crystal & symmetry & system & functional & remark & result \\
\hline
alpha-quartz SiO2 & P3221 & interstitial F, charge +1 & r²SCAN & such values missed their lab check; metastable, as the same atoms form a lower defect; a lower, rearranged state exists & O 1s binding energy shift relative to defect-free bulk in the initial-state approximation (single atom 3.4 Å from the defect centre) 0.72 eV; O 1s binding energy shift relative to defect-free bulk in the initial-state approximation (single atom 3.5 Å from the defect centre) 1.38 eV; O 1s binding energy shift relative to defect-free bulk in the initial-state approximation (single atom 3.7 Å from the defect centre) 1.40 eV; O 1s binding energy shift relative to defect-free bulk in the initial-state approximation (single atom 3.8 Å from the defect centre) 1.57 eV \\
zinc-blende GeSi & F$\bar{4}$3m & vacancy–boron complex (V$_{\mathrm{Si}}$–B$_{\mathrm{Si}}$), ordered alloy, -1 charge state, total spin 1, near-Cs symmetry & HSE06 & - & total boron spin population 0.01 electrons; total germanium spin population 1.35 electrons; total silicon spin population 0.64 electrons \\
aqueous cleavage of the Si-Si bond of SiH2(OH)-SiH2PH2 (a cluster model of phosphorus-doped silicon) by HF2⁻ & - & with 3 extra explicit water molecules and 1 M etchant, via an associative route other than the lowest route identified & DLPNO-CCSD(T)/CBS//B3LYP-D4 plus ωB97M-V/SMD solvation & this method missed its lab check & overall free-energy barrier ΔG‡ (25 °C, largest climb from the reactants or any earlier minimum) 70.5 kJ mol⁻¹ \\
short-circuited HfN(111)/wz-AlN(0001)/HfN(111) heterostructure with each electrode terminated by its N plane & - & 8 cation monolayers, single-domain state, abrupt contacts to rs-HfN strained onto the film & PBEsol on r²SCAN+rVV10 geometries & the same calculation in r2SCAN+rVV10 missed its lab check; includes any change in the interface's bonding & Φ$_{n}$(P away from electrode) − Φ$_{n}$(P toward electrode) -1.57 eV \\